Crystal	Space group	Case	Functional	Electron affinity χ [eV]
CuCdGaS3	Cm, no. 8	(010) face, 7.7 Å film	WC	4.05
orthorhombic LaTaO4	-	(110) face, 7.6 Å film	HSE	1.27
NaAlPo2	I4/mcm, no. 140	(101) face, 8.0 Å film	r²SCAN	3.29
wolframite-type ScTaO4	-	(110) face, 7.3 Å film	HSE03	2.77
In2AlN3	I-4m2	(100) surface, 8.4 Å film	GGA-PBEsol	4.71
In3AsS3	Cm, no. 8	(010) face, 10.1 Å film	r²SCAN	4.42
Ag2HgGeSe4	I-42m, no. 121	(100) face, 5.9 Å film	r²SCAN	4.49
ordered Cd0.6Zn0.4S	C2, no. 5	(100) face, 13.4 Å film	HISS	4.51